RPBE//rev-vdW-DF2 gives the reaction Ru(cymene)(tmm)* → Ru(tmm)* + cymene* on Ru(0001) precovered with 10.1 H per nm² (1.59 nm² cell, cymene: p-cymene, tmm: trimethylenemethane) (remark: the search may have missed a lower arrangement of the layer; DFT didn't follow the whole path; the clean surface's value is doubtful) an energy of the transition state less that on the clean surface, both relative to the gas of 0.69 eV.